DFT results

compound	symmetry	functional	result
InGa4P2As3	Imm2	HSE	a-axis length 4.001 Å; b-axis length 20.09 Å; lattice parameter c 5.659 Å; mass density 4.966 g/cc; mean nearest-neighbour distance 2.420 Å; shortest As nearest-neighbour distance 2.447 Å
Cu2CdSnSeTe3	Cm	HSE12s	calculated minimum direct energy gap 0.721 eV